We ran r²SCAN+rVV10 on PaY2Rb3S6 (C2/m, No. 12) and found that its plasma frequency is 1.12 eV, its rms Fermi velocity is 1.52 ×10⁵ m/s, its resistivity times mean free path is 67.4 ×10⁻¹⁶ Ω m², its lowest plasma frequency is 0.60 eV, its highest plasma frequency is 1.36 eV and its resistivity times mean free path along best axis is 47.9 ×10⁻¹⁶ Ω m².
We ran r²SCAN on SrIr2Zn3 (P6/mmm) and found that its width of hyperbolic range is 0.29 eV and its mean interband ε2 from 800 to 2500 nm is 27.
When Ta6RaO16 (Amm2, No. 38) is calculated with r²SCAN, the volume is 13 Å³ per atom.
When TiPd8 (I4/mmm) is calculated with r²SCAN, the field gradient Vzz (Ti) is -0.21 ×10²¹ V/m², the field gradient's asymmetry (Ti) is 0.00, the quadrupole coupling size (Ti) is 1.26 MHz and the highest NQR line (Ti) is 0.271 MHz.